First-principles data

1. bare cobalt (0001) substrate, band of the skeletal bend at C bonded to two C, Co and N (the 3rd highest in wavenumber of 3 such; one mode per cell) at the reacting site after the step aniline → NHPh* + H* (aniline dissociates at a bond to H), supercell cross-section 0.8 nm²: r2SCAN+rVV10 (remark: not checked against measurements; the product may have lower forms) infrared band strength per cell for out-of-plane polarisation 0.6 km/mol